Within r2SCAN, TlCu2SnF8 (P-1, triclinic) is found to have a d_NN(Cu–F) of 1.97 Å, a d_NN(Sn–F) of 1.97 Å and a d_NN(Tl–F) of 2.76 Å.
Within r2SCAN, dissakisite-(La) (CaLaMgAl2Si3O12(OH)) is found to have a mean atoms-in-molecules (AIM) basin volume for O of 14.0 Å^3.